Simulation summary

NH2/NH-terminated β-Si3N4(0001) (6.0 and 6.0 nm⁻², respectively), etch step (*N)SiF3 + HCl(g) + H2O(g) → *NH + H2O(g) + SiClF3(g) (HCl breaking the last Si-N back bond, with H2O as the proton's relay; once the site has reacted with 2 HF; the site also has a dative bond), 1.50 nm^2 surface supercell / ωB97M-V//r2SCAN+rVV10 (remark: r2SCAN+rVV10 missed its lab check on barriers; a higher saddle may lie on the way; other bonds change too; the by-product is still bonded; the reference surface relaxed to a lower form; the saddle covers only a later part of the step; the saddle covers only part of the step) / reverse barrier (from the adsorbed products) 1.23 eV
TiN(111), with a full layer of NH in the places of the next N, reaction N-H* + TiF4 → N-TiF3* + HF (first ligand exchange), periodic surface cell, 0.93 nm² / r2SCAN+rVV10 (remark: this method missed its lab check on barriers; a higher saddle may lie on the way; the saddle covers only a later part of the step; the saddle covers only part of the step) / reverse barrier (from the adsorbed products) 0.06 eV